- GdTe2 (P4/nmm): PBEsol volume per atom 28.4 A^3/atom
- TiTaNbMo<sub>6</sub> (Fmm2), (110)-oriented surface, thickness t = 8.6 Å: r2SCAN work function Φ 4.06 eV